Simulation summary

crystal; system; method; remark; result
otherwise hydrogen-covered Si₀.₅Ge₀.₅(001)-(2×1) surface, epitaxially strained to the Si lattice parameter (−2.0%); reaction SiH2Cl2(g) → SiH2Cl* + Cl* (dissociative adsorption) at the two atoms of one dimer (bare Ge and bare Ge), 2.36 nm² supercell; transition-state theory on HSE06-D3(BJ)//r²SCAN+rVV10 with a ωB97M-V cluster correction; "r2SCAN+rVV10 missed its lab check on barriers; one random arrangement of the alloy"; "log10(k/s⁻¹) from the adsorbed state at 800 °C 9.2; log10(k/s⁻¹) from the adsorbed state at 1000 °C 9.6"
otherwise hydrogen-terminated Si(001) 2x1 surface; reaction CH3* + H* → CH4(g) (recombinative desorption) at the two atoms of one dimer (Si-CH3 and Si-H), 2.36 nm² supercell; transition-state theory on HSE06-D3(BJ)//r²SCAN+rVV10 with a ωB97M-V cluster correction; r2SCAN+rVV10 missed its lab check on barriers; "log10 of the rate coefficient for crossing the barrier, in s⁻¹, at 400 °C -9.7; log10 of the rate coefficient for crossing the barrier, in s⁻¹, at 600 °C -4.4; log10 of the rate coefficient for crossing the barrier, in s⁻¹, at 800 °C -1.0; log10 of the rate coefficient for crossing the barrier, in s⁻¹, at 1000 °C 1.3"
α-cristobalite SiO₂(101) terminated by 4.9 non-geminal single silanol groups per nm²; "reaction O-AlMe2* + H2O + H2O → O-AlMe(OH)* + CH4 + H2O (co-reactant's ligand exchange; following O-H* + AlMe3 → O-AlMe2* + CH4; the grafted Al is bonded to one O and one OH of the surface), 1.63 nm² supercell"; transition-state theory on HSE06-D3(BJ)//r²SCAN+rVV10; "r2SCAN+rVV10 missed its lab check on barriers; other bonds change too"; "log10(k/s⁻¹) from the adsorbed state at 100 °C 5.4; log10(k/s⁻¹) from the adsorbed state at 200 °C 7.0; log10(k/s⁻¹) from the adsorbed state at 300 °C 8.0; log10(k/s⁻¹) from the adsorbed state at 400 °C 8.7"
4H-SiC(0001̄) covered with H; reaction SiH2(g) + H* → SiH3* (insertion in a surface bond) at a surface C atom, 0.98 nm² supercell; transition-state theory on HSE06-D3(BJ)//r²SCAN+rVV10; not checked against measurements; "log10(k/s⁻¹) from the adsorbed state at 1100 °C 10.1; log10(k/s⁻¹) from the adsorbed state at 1350 °C 10.3; log10(k/s⁻¹) from the adsorbed state at 1600 °C 10.6"